Computed values

gas-phase reaction SeCl(OSiMe3) → SeCl + OSiMe3 by PBE0-D3(BJ) -> Se-O distance to the leaving ligand in the reactant 1.762 Å, total Wiberg-Mayer bond order to the leaving ligand 0.92, relaxed force constant of the bond that breaks 383 N/m, Bader charge on the leaving ligand in the reactant -0.45 e, electronic dissociation energy to unrelaxed fragments 290 kJ/mol